First-principles data

The (110) surface of GeTe [P4/m] (13.8 Å film) was studied in HISS, where its ionisation energy equals 4.68 eV.

Within r2SCAN+SOC, the (11-20) surface of Au3ZnSn3 [R-3] (7.9 Å film) is found to have an E_surf of 0.53 J/m2.

A neutral P vacancy in Ga3NP2 [I-4m2] (30-atom cell, from the pure elements) was studied in GGA-PBEsol, where its defect formation energy equals 2.11 eV.

CdS [P42/mnm] was studied in HSE06 hybrid DFT, where its unit cell dimension a equals 7.154 Å, its lattice constant c equals 4.187 Å, its density equals 4.478 g/cm^3, its mean nearest-neighbour distance equals 2.520 Å and its smallest interatomic separation equals 2.520 Å. When CdS (greenockite, P63mc) is measured, the density is 4.824 g/cm³ (calculated from cell, X-ray cell).

Within GGA-PBEsol, the KHI2(100) surface [I4/mcm] (3.9 Å thin film) is found to have an electron affinity of 2.19 eV.

Within MVS, the LaO2(010) surface [C2/m] (4.1 Å thin film) is found to have an ionisation energy of 4.22 eV.

Sc2Pt9Bi [P4/mmm] was studied in GGA-PBEsol, where its unit cell dimension a equals 3.990 Å and its lattice constant c equals 12.09 Å.

Within r2SCAN meta-GGA, the (100) surface of MgHgZnS3 [Imm2] (7.9 Å film) is found to have a theoretical smallest valence-to-conduction band gap at the same k-point of 1.876 eV.

The Mg_Ag defect in Pt3Ag [I4/mmm] (substitution level 1/8) was studied in r2SCAN+SOC, where its mean density of states in a window of roughly ±0.4 eV centred on E_F equals 0.948 states/eV per atom.

KRbCd2F6 [Fm-3m] was studied in PET-MAD-S 1.6 (machine-learned potential), where its shear modulus (VRH average) equals 25.98 GPa, its E_Hill equals 68.78 GPa, its frequency of the highest optical mode at Γ in the computed cell equals 519.0 cm⁻¹, its Poisson's ratio ν_H in the Hill approximation equals 0.324, its longitudinal wave speed c_L in a polycrystal equals 4.688 km/s and its transverse elastic wave velocity in the polycrystal equals 2.392 km/s.

Within optB86b-vdW, the CaZn4Al2(101) surface [I4/mmm] (4.1 Å thin film) is found to have a mean density of states in a window of roughly ±0.2 eV centred on E_F of 0.557 states/eV per atom.

The V_Mg[0] defect (site 1 of 3) in Mg3Cd3Se4Te2 [P1] (simulation box of 24 atoms) was studied in HSE06 hybrid DFT (remark: doubtful), where its net spin magnetisation per cell equals 2 Bohr magnetons.

Within r2SCAN meta-GGA, the SrAu5Ga(100) surface [I-4m2] (3.6 Å thin film) is found to have an E_surf of 0.90 J/m2.

Within DFT-LDA, BaSrAgCuO4 [Pmmm] is found to have a mean density of states in a window of roughly ±0.4 eV centred on E_F of 0.275 states/eV per atom and an E_mix (ref. Sr2AgCuO4 and Ba2AgCuO4, both P4/mmm) of 6.198 meV atom⁻¹.

Within r2SCAN meta-GGA, the Pt2NiAgAl6(11-20) surface [P3m1] (6.3 Å thin film) is found to have a theoretical electronic band gap of 0.00 eV.

the CaCuO2(001) surface [Cmcm] (3.8 Å thin film) was studied in GGA-PBEsol, where its E_surf equals 1.05 J/m2.

A slab cut parallel to the (11-20) plane of LaHg2 (approx. thickness 8 Å, Cd instead of the outermost Hg) was studied in DFT-LDA, where its mean density of states in a window of roughly ±0.2 eV centred on E_F equals 0.885 states/eV per atom.

Within GGA-PBEsol, Ir3Cu4Al3 [P2/m] is found to have an average volume per atom of 13.5 Å3/atom.

Within GAM, CoPdSi4 [R-3m] (remark: doubtful: it includes the strain energy of another functional's geometry) is found to have a ΔH_f of -0.37 eV per atom.

Y6Ga2Al [P-62m] was studied in GGA-PBEsol, where its lowest optical phonon frequency at Γ (imaginary shown as negative) equals 67.02 cm⁻¹.

A freestanding sheet of gallium telluride [R-3m] (3-layer) was studied in r2SCAN+D3(BJ), where its ionisation energy equals 4.87 eV. When GaTe (C2/m) is measured, the ionisation energy is 4.95 eV.

Within GGA-PBEsol, a slab cut parallel to the (11-20) plane of TaTiSi2 (t_film ≈ 7 Å, surface ∥ parent {110}_cubic) is found to have an electron work function of 4.58 eV.

Within PET-OMat-S (machine-learned potential), Zn12In [I4/mmm] (remark: doubtful: it relaxed to a cell whose proportions differ from the given one's by over 8%) is found to have a shear modulus (VRH average) of 10.57 GPa, an E_Hill of 29.95 GPa, a stiffness matrix element C11 of 79.68 GPa, a stiffness matrix element C12 of 52.55 GPa, a stiffness matrix element C13 of 52.89 GPa and a stiffness matrix element C33 of 67.19 GPa.

Within HSE06 hybrid DFT, the BaYPd2Ga2(11-20) surface [P-3m1] (6.8 Å thin film) is found to have a mean density of states in a window of roughly ±0.2 eV centred on E_F of 0.698 states/eV per atom.